Simulation summary

* methylated amorphous SiO2 as a model for SiOCH, with 2.8 Si–CH3 nm⁻² and 1.4 OH nm⁻², reaction AsH3 → AsH2* + H* (with the H going to the surface's O, opening one of the surface's Si-O bonds), 10 Pa gas pressure, 1.45 nm² cell: transition-state theory on r2SCAN+rVV10 (remark: this method missed its lab check on sticking probabilities; a lower path may exist; one patch of a glass that a learned potential made; the product can fall back, so it assumes a further step that takes 1 s; the slab may have a lower form; with estimated vibrations) log10 of the net turnover frequency in s⁻¹ at 150 °C, neglecting competing reactions -29.7, log10 of the net turnover frequency in s⁻¹ at 250 °C, neglecting competing reactions -26.6, log10 of the net turnover frequency in s⁻¹ at 350 °C, neglecting competing reactions -24.5, log10 of the net turnover frequency in s⁻¹ at 450 °C, neglecting competing reactions -22.9
* clean Ru(0001), reaction Hf(NMe2)4 → C8H23HfN4* + H* (by C-H scission; Hf(NMe2)4 = tetrakis(dimethylamido)hafnium) at a full inhibitor layer of trimethylamine (bound by NMe3 → C3H8N* + ½ H2; 3.2 per nm²), 10 Pa gas pressure, 1.57 nm² cell: transition-state theory on optB88-vdW//r2SCAN+rVV10 (remark: not checked against measurements; assumes that the H is carried off; with estimated vibrations) log10 of the net turnover frequency in s⁻¹ at 150 °C, neglecting competing reactions -11.0, log10 of the net turnover frequency in s⁻¹ at 250 °C, neglecting competing reactions -10.1, log10 of the net turnover frequency in s⁻¹ at 350 °C, neglecting competing reactions -9.6